monoclinic La6AsP3Se2 (C2, No. 5), +2.4% biaxial strain parallel to (100)
functional: HISS+SOC
calculated VBM–CBM gap: 0.00 eV

tetragonal Zn2Au3Ta (P4/mmm, No. 123)
functional: HSE
calculated VBM–CBM gap: 0.00 eV

cubic PdOsP (F-43m, No. 216)
functional: PET-OMat-S (machine-learned potential)
isotropic shear modulus μ (Hill approximation): 85.23 GPa
E_Hill: 226.8 GPa
elastic stiffness constant C11: 442.6 GPa
elastic stiffness constant C12: 113.2 GPa
elastic stiffness constant C44: 53.03 GPa
Poisson's ratio (Hill): 0.331

cubic ScB3N4 (P-43m, No. 215)
functional: GGA-PBEsol
bulk modulus: 272 GPa

tetragonal CdSiN2 (I-42d, No. 122)
functional: HSE
calculated minimum direct band gap: 3.619 eV

tetragonal Zr3Mg (I4/mmm, No. 139), -1.5% biaxial strain parallel to (001)
functional: GGA-PBEsol
average electron speed at the Fermi level: 2.828 10⁵ m/s
strain energy per atom: 4.992 meV atom⁻¹
half-trace of the in-plane stress tensor (compression negative): -2.456 GPa

rhombohedral Ni3Mg2As (R-3m, No. 166)
functional: MS-PBEl
DOS within ~0.2 eV of E_F: 0.510 states/eV per atom

orthorhombic MgBa2S3 (Immm, No. 71)
functional: GLLB-SC
remark: doubtful
harmonic mean of the directional hole effective masses: 0.817 mₑ